Computed values

LAK on r2SCAN geometries predicts that a Zn atom (bonded to 4 O; 3.94 Å from the defect) at an O vacancy holding two H (charge 0; as two H on metals; the missing O was bonded to 2 In and 1 Zn; nearest metals Zn at 1.8 Å, In at 1.9 Å, In at 2.4 Å, In at 3.1 Å and Zn at 3.6 Å) in a-InZnO (In:Zn = 1:2) (remark: such values missed their lab check; a learned potential made the glass; the sign means little, as η is near 1) has a C_Q(⁶⁷Zn) of -25.4 MHz. r²SCAN gives a Zn atom (bonded to 4 O; 3.39 Å from the defect) at an O vacancy (charge 0; the missing O was bonded to 2 Ga and 1 Zn; nearest metals Ga at 1.5 Å, Ga at 1.5 Å, Zn at 2.1 Å, Zn at 3.0 Å and Zn at 3.4 Å) in a-GaZnO (Ga:Zn = 1:5) (remark: such values missed their lab check; a learned potential made the glass; the sign means little, as η is near 1) a C_Q(⁶⁷Zn) of 17.6 MHz and an asymmetry parameter η of the electric field gradient tensor of 0.94. LAK on r2SCAN geometries gives a Zn atom (bonded to 4 O at 1.91 to 2.01 Å) in amorphous Ga-Zn oxide (Ga:Zn = 1:1) (defect-free, quenched sample 3) (remark: such values missed their lab check; a learned potential made the glass) a C_Q(⁶⁷Zn) of -12.9 MHz.